Simulation summary

glassy InGaZnO4, In atom (bonded to 5 O; 3.88 Å from the defect) at an O vacancy holding one H (charge +1; as H on metal; the missing O was bonded to 2 In and 1 Zn; nearest metals In at 2.0 Å, In at 2.2 Å, Zn at 2.6 Å, Ga at 3.4 Å and Ga at 3.6 Å) by LAK on r2SCAN geometries (remark: such values missed their lab check, which had only other elements; a learned potential made the glass; includes a lasting rearrangement of the glass) -> indium-115 quadrupolar coupling C_Q 194 MHz